formula; system; theory; remark; result
a-InGaZnO (In:Ga:Zn = 2:1:3); "O atom (bonded to 2 In, 1 Ga and 1 Zn; 3.33 Å from the defect) at interstitial H (charge +1; as a hydroxyl; nearest metals Zn at 2.4 Å, Zn at 2.4 Å, In at 2.5 Å, In at 2.6 Å and In at 2.7 Å)"; LAK on r2SCAN geometries; "such values missed their lab check; a learned potential made the glass"; quadrupole coupling C_Q of ¹⁷O 3.00 MHz
amorphous In-Zn oxide (In:Zn = 2:1); "O atom (bonded to 3 In and 1 Zn; 3.62 Å from the defect) at an O vacancy with one H 3.1 Å away (charge -1; as H on metal; the missing O was bonded to 3 In; the metals nearest to the vacant site are In at 1.5 Å, In at 2.1 Å, In at 2.4 Å, Zn at 2.4 Å and In at 3.6 Å)"; LAK on r2SCAN geometries; "such values missed their lab check; a learned potential made the glass; it may ionize in a larger cell; metals trap two of the electrons, and in HSE06 such forms are almost never as stable as charge +1; includes a lasting rearrangement of the glass"; quadrupole coupling C_Q of ¹⁷O 2.72 MHz
amorphous ternary oxide containing indium and zinc in a mole ratio of 1 to 2; "O atom (bonded to 2 In and 2 Zn; to 2 In and 1 Zn without the defect; 3.19 Å from the defect) at an O vacancy (charge +2; the missing O was bonded to 2 In and 2 Zn; nearest metals Zn at 2.2 Å, In at 2.5 Å, In at 2.6 Å, Zn at 2.7 Å and Zn at 3.1 Å)"; HSE06 on r2SCAN geometries; "such values missed their lab check; a learned potential made the glass; the sign means little, as η is near 1"; quadrupole coupling C_Q of ¹⁷O 2.84 MHz
amorphous ternary oxide containing indium and zinc in a mole ratio of 1 to 1; "O atom (bonded to 2 In and 1 Zn; 3.55 Å from the defect) at an O vacancy with one H 4.1 Å away (charge -1; as H on metal; the missing O was bonded to 2 In and 2 Zn; the metals nearest to the vacant site are Zn at 1.6 Å, In at 1.8 Å, In at 2.5 Å, In at 3.1 Å and Zn at 3.3 Å)"; LAK on r2SCAN geometries; "such values missed their lab check; a learned potential made the glass; metals trap two of the electrons, and in HSE06 such forms are almost never as stable as charge +1"; quadrupole coupling C_Q of ¹⁷O 4.19 MHz
amorphous ternary oxide containing gallium and zinc in a mole ratio of 2 to 1; "O atom (bonded to 2 Ga and 2 Zn; 2.76 Å from the defect) at interstitial H (charge -1; as a hydroxyl; nearest metals Ga at 2.4 Å, Zn at 2.7 Å, Ga at 2.8 Å, Ga at 3.0 Å and Ga at 3.0 Å)"; r2SCAN; "such values missed their lab check; a learned potential made the glass; metals trap two of the electrons"; "quadrupole coupling C_Q of ¹⁷O -3.17 MHz; field-gradient asymmetry η 0.80"
amorphous ternary oxide containing indium and gallium in a mole ratio of 3 to 1; "O atom (bonded to 3 In and 1 Ga; 2.46 Å from the defect) at an O vacancy (charge 0; the missing O was bonded to 2 In and 2 Ga; nearest metals Ga at 1.5 Å, Ga at 1.7 Å, In at 2.5 Å, In at 2.7 Å and In at 3.6 Å)"; HSE06 on r2SCAN geometries; "such values missed their lab check; a learned potential made the glass"; quadrupole coupling C_Q of ¹⁷O -2.14 MHz
a-InGaZnO (In:Ga:Zn = 1:4:1); "O atom (bonded to 3 Ga; 3.80 Å from the defect) at an O vacancy (charge 0; the missing O was bonded to 1 In and 3 Ga; nearest metals Ga at 1.5 Å, Ga at 2.0 Å, Ga at 2.4 Å, In at 2.5 Å and Ga at 3.2 Å)"; HSE06 on r2SCAN geometries; "such values missed their lab check; a learned potential made the glass"; quadrupole coupling C_Q of ¹⁷O 4.56 MHz
a-InGaZnO (In:Ga:Zn = 1:3:6); "O atom (bonded to 2 Ga and 1 Zn; 3.47 Å from the defect) at interstitial H (charge -1; as H on metal; nearest metals Ga at 1.6 Å, Ga at 2.0 Å, Ga at 2.9 Å, In at 3.0 Å and Zn at 3.3 Å)"; LAK on r2SCAN geometries; "such values missed their lab check; a learned potential made the glass; usually not the lowest form at this charge"; quadrupole coupling C_Q of ¹⁷O 5.31 MHz